Simulation summary

Zr2Co12P7 (P-6) was studied in DFT-PBEsol, where its lattice constant a equals 8.806 Å and its lattice constant c equals 3.503 Å.